At the r2SCAN + transition-state theory level, O-vacancy defect in an a-In-Zn-O film composition of In:Zn = 2:1 (atomic) (S3 (168-atom structural model)) (remark: a learned potential made the glass; not checked against measurements; corrected for the glass's own relaxation; a lower path may be missing) shows a log D (base 10, D in cm²/s) for the +2 charge state at 100 °C of -15.9, a log D (base 10, D in cm²/s) for the +2 charge state at 200 °C of -12.6, a log D (base 10, D in cm²/s) for the +2 charge state at 300 °C of -10.6 and a log D (base 10, D in cm²/s) for the +2 charge state at 400 °C of -9.2. According to HSE06 on r2SCAN geometries, a Zn atom (bonded to 5 O at 1.96 to 2.16 Å) in amorphous 4:2:3 indium-gallium-zinc oxide (no defects, quench #4) (remark: such values missed their lab check; a learned potential made the glass) has a nuclear quadrupole coupling constant C_Q of ⁶⁷Zn of -24.7 MHz.